DFT results

| Compound | Space group | System | Theory | Remark | Volume [Å³/atom] |
|---|---|---|---|---|---|
| Cd2ZnSeTe2 | No. 44 | (100)-plane biaxial strain: +2% | r2SCAN meta-GGA | - | 31 |
| ordered Zr0.25Ti0.75O2 | No. 6 | under uniaxial strain of +2% in the [100] direction | rigid-ion Morse (force field) | doubtful | 18 |
| Sr2CrGeO6 | Fm-3m | - | SevenNet-0 (machine-learned potential) | - | 12 |
| SnZnO2 | No. 156 | at a pressure of 12 GPa | r2SCAN meta-GGA | - | 13 |
| Rb4FeSbCl12 | No. 123 | (001)-plane biaxial strain: -2% | MACE-MPA-0 (machine-learned potential) | - | 30 |
| Na3H6VO7 | No. 146 | - | DFT (PBE) | - | 10 |
| ordered In0.5Al0.5Sb | No. 122 | (001)-plane biaxial strain: +2% | PBE+D4 | - | 33 |
| InGaP2 | R3m | +2% biaxial strain in the (0001) plane | GFN1-xTB (tight binding) | - | 25 |